Calculated properties

We ran SevenNet-l3i5 (machine-learned potential) on Mg substituting for Ag (13-fold site) in Ag2Cu3 [P4/nmm] (1 in 16) and found that its substitutional energy is -0.59 eV.